DFT-PBEsol run on NbTi3O8 [C2/m, No. 12], under biaxial strain of +1.2% in the (001) plane finished: unit-cell edge length a = 9.425 Å, unit-cell edge length b = 5.996 Å, unit-cell parameter c = 4.586 Å, calculated density = 4.671 g/cc, average distance from each atom to its closest neighbor = 1.975 Å, shortest Nb–X distance (X in the first shell) = 1.994 Å
rev-vdW-DF2 run on ScGe2SbTe5 [P3m1, No. 156], under biaxial strain of -3% in the (0001) plane finished: unit-cell edge length a = 4.087 Å, unit-cell parameter c = 17.47 Å, calculated density = 6.241 g/cc, average distance from each atom to its closest neighbor = 2.901 Å, shortest Te–X distance (X in the first shell) = 2.862 Å, d_max from Te to its first coordination shell = 3.254 Å
DFT-PBE run on FeCo7 [Fmmm], -2% biaxial strain in the (010) plane finished: unit-cell edge length a = 4.894 Å, unit-cell edge length b = 7.230 Å, unit-cell parameter c = 9.809 Å, calculated density = 8.964 g/cc, average distance from each atom to its closest neighbor = 2.429 Å, shortest Fe–X distance (X in the first shell) = 2.447 Å
DFT-PBEsol run on AgBiO2 [P4mm, No. 99], at 6 GPa finished: unit-cell edge length a = 4.010 Å, unit-cell parameter c = 3.423 Å, calculated density = 10.53 g/cc, average distance from each atom to its closest neighbor = 2.271 Å, shortest Ag–X distance (X in the first shell) = 2.304 Å, d_max from Ag to its first coordination shell = 2.304 Å
DFT (r2SCAN) run on Si8C5Ge3 [Cm] finished: unit-cell edge length a = 22.88 Å, unit-cell edge length b = 3.330 Å, unit-cell parameter c = 5.953 Å, calculated density = 3.805 g/cc, average distance from each atom to its closest neighbor = 1.988 Å, lattice angle β of the conventional cell = 104.7 degrees
DFT (LDA) run on Mo2PtAg [Pmm2, No. 25] finished: unit-cell edge length a = 2.697 Å, unit-cell edge length b = 4.485 Å, unit-cell parameter c = 4.958 Å, calculated density = 13.70 g/cc, average distance from each atom to its closest neighbor = 2.697 Å, shortest Ag–X distance (X in the first shell) = 2.697 Å
DFT-PBE run on Zr2OsCu [P4/mmm], +0.8% uniaxial strain along [110] finished: unit-cell edge length a = 3.270 Å, unit-cell parameter c = 6.618 Å, calculated density = 10.24 g/cc, average distance from each atom to its closest neighbor = 2.831 Å, shortest Cu–X distance (X in the first shell) = 2.838 Å, d_max from Cu to its first coordination shell = 2.857 Å
DFT-PBEsol run on ordered Mg0.5Zn0.5Se [R3m, No. 160] finished: unit-cell edge length a = 4.082 Å, unit-cell parameter c = 20.13 Å, calculated density = 4.247 g/cc, average distance from each atom to its closest neighbor = 2.472 Å, shortest Se–X distance (X in the first shell) = 2.438 Å, d_max from Se to its first coordination shell = 2.578 Å
DFT-PBE run on K2ZnZrO4 [F-43m, No. 216], at 3 GPa finished: unit-cell edge length a = 8.820 Å, calculated density = 2.893 g/cc, average distance from each atom to its closest neighbor = 2.337 Å, shortest O–X distance (X in the first shell) = 1.891 Å, d_max from O to its first coordination shell = 1.928 Å, volume change = -4.389 %
DFT-PBE run on Ta [Im-3m, No. 229] finished: unit-cell edge length a = 3.319 Å, calculated density = 16.44 g/cc, average distance from each atom to its closest neighbor = 2.874 Å [experiment: a = 3.3 Å (cubic), density 16.6 g/cm³ (bulk)]
DFT-PBE run on K2MgSnO4 [F-43m] finished: unit-cell edge length a = 8.886 Å, calculated density = 2.700 g/cc, average distance from each atom to its closest neighbor = 2.355 Å
DFT-PBE run on cubic elpasolite K2NaCrF6 finished: unit-cell edge length a = 8.402 Å, calculated density = 2.992 g/cc, average distance from each atom to its closest neighbor = 2.175 Å [experiment: a = 8.266 Å (elpasolite, X-ray diffraction)]
DFT (r2SCAN) run on Ag3Cu3Sn2 [P-6m2, No. 187], +1.2% strain applied along the [1-100] axis finished: unit-cell edge length a = 5.890 Å, unit-cell parameter c = 4.470 Å, calculated density = 9.364 g/cc, average distance from each atom to its closest neighbor = 2.785 Å, shortest Sn–X distance (X in the first shell) = 2.827 Å, d_max from Sn to its first coordination shell = 2.948 Å
DFT-PBE run on Ta3Nb2VN6 [Pm], -1% biaxial strain in the (100) plane finished: unit-cell edge length a = 5.846 Å, unit-cell edge length b = 2.903 Å, unit-cell parameter c = 7.558 Å, calculated density = 11.43 g/cc, average distance from each atom to its closest neighbor = 2.172 Å, shortest Nb–X distance (X in the first shell) = 2.177 Å
DFT-PBEsol run on CsNa2CuTe2 [P4mm, No. 99] finished: unit-cell edge length a = 5.281 Å, unit-cell parameter c = 7.669 Å, calculated density = 3.863 g/cc, average distance from each atom to its closest neighbor = 2.873 Å
DFT-PBEsol run on Ti5Sn3 [P63/mcm] finished: unit-cell edge length a = 7.971 Å, unit-cell parameter c = 5.369 Å, calculated density = 6.694 g/cc, average distance from each atom to its closest neighbor = 2.719 Å [experiment: a = 8.049 Å (Mn5Si3 type)]